DFT results

With HSE06 hybrid DFT, we obtain for Ba$_3$LaSb$_3$ (R3c) (wavelength: 365) a refractive index at 365 nm on HSE06's bands of 2.94 and a birefringence at 365 nm on HSE06's bands of 0.178.